Simulation summary

[r2SCAN with a full core hole] a-InGaZnO (In:Ga:Zn = 1:2:1), O atom (neighbours Ga at 1.83 Å (which has 4 O), Ga at 1.85 Å (4 O), Zn at 1.99 Å (4 O); 3.11 Å from the defect) at an O vacancy (charge +2; the missing O was bonded to 3 Ga; nearest metals Ga at 2.5 Å, Ga at 2.6 Å, Ga at 2.8 Å, Zn at 3.5 Å and Ga at 3.6 Å), 1 eV broadening, energy scale calibrated to ZnO's measured peak (remark: such values missed their lab check; a learned potential made the glass; includes a lasting rearrangement of the glass): onset of the O K-edge absorption (where the cross-section reaches 0.25 Mb) = 532.41 eV, centroid of the O K-edge absorption (over 528 to 548 eV) = 538.61 eV, peak energy of the O K-edge absorption (1st of 4 peaks) = 533.7 eV, peak energy of the O K-edge absorption (2nd of 4 peaks) = 537.3 eV, peak energy of the O K-edge absorption (3rd of 4 peaks) = 540.8 eV, peak energy of the O K-edge absorption (4th of 4 peaks) = 543.6 eV
[PBEsol on HSE06 geometries] alpha-Al₂O₃, N interstitial defect (Nᵢ), charge +1, spin 1, about C1 symmetry, nucleus: O with 1 N at 1.26 Å and 2 Al at 1.86 to 2.16 Å, 1.26 Å from the atom with the most spin (remark: a lower, rearranged state exists; the ground state is unsure): isotropic ¹⁷O hyperfine coupling a = -10.5 MHz, axial ¹⁷O hyperfine coupling b (A∥ = a + 2b) = 24.7 MHz, quadrupole coupling eQVzz/h of ¹⁷O = -6.26 MHz, net spin on the atom (in its Voronoi cell) = 0.531 electrons
[rev-vdW-DF2] adlayer of Cp on Ni-terminated δ-Ni2Si(100) (axes b < a < c), 1.57 nm² cell: work function (2.5 per nm²) = 4.05 eV, mean Bader charge per adsorbate (2.5 per nm²) = -0.32 e, work function (3.2 per nm²) = 4.08 eV, mean Bader charge per adsorbate (3.2 per nm²) = -0.38 e, work function (3.8 per nm²) = 4.10 eV, mean Bader charge per adsorbate (3.8 per nm²) = -0.42 e
[ωB97M-V//ωB97X-D3(BJ)] the gas-phase dissociation EtOH⁺ → C2H5 + OH⁺, parent molecule: ethanol (remark: not checked against measurements): dissociation energy at 0 K = 6.76 eV
[PBEsol ΔSCF on r2SCAN geometries] diamond cubic Si (Fd-3m), N on Si's site next to interstitial N, charge 0, atom: Si with 2 N at 1.77 Å and 2 Si at 2.50 Å, part of the defect (remark: such values missed their lab check; one k-point can split like atoms by about 0.3 eV; the frozen core may make Si's shifts 10 to 20% too large): core-level Si 2p binding-energy shift (relative to the perfect crystal) = 1.22 eV
[PBEsol + Kubo-Greenwood] AlNi (Pm3̄m, #221), Al randomly substituted for Ni, 6.1 per 100 lattice sites, or 12% of the Ni sites, atoms at rest, averaged over directions (remark: not checked against measurements): residual resistivity = 14.0 μΩ cm, residual resistivity per defect concentration = 2.3 μΩ cm per % of sites
[HSE06 on r2SCAN+rVV10 geometries] C replacing N at the 180° (213̄0) DW in wurtzite-phase AlN, an IDB* with a kink every 2½ cells, whose step moves those kinks, at -2% biaxial strain across the polar axis, charge -1, one defect per 81 Å² of wall (remark: not checked against measurements; uncorrected for its images' field, which can attract the wall): barrier for the wall to step through the defect (easier direction) = 1.093 eV, barrier for the wall to step through the defect (harder direction) = 1.095 eV, highest overall climb for the wall to pass the defect (easier direction) = 1.366 eV, highest overall climb for the wall to pass the defect (harder direction) = 1.377 eV
[DFT (PBEsol)] the Σ97 (978)[11-2] symmetric tilt grain boundary in bcc Mo (remark: the same calculation in r2SCAN missed its lab check): grain boundary energy = 2.073 J/m²